DFT results

Nb on Pd's site in amorphous Pd80Si20, mean over sites
functional: PBEsol on r²SCAN geometries
remark: the same calculation in r2SCAN missed its lab check; a learned potential made the glass; other atoms move most in some hops; some hops differ from the host atom's; some hops end in hardly any well; sites were chosen for an easy hop of the host's atom
activation energy of the vacancy hop relative to Pd's own (barrier difference less binding): 0.26 eV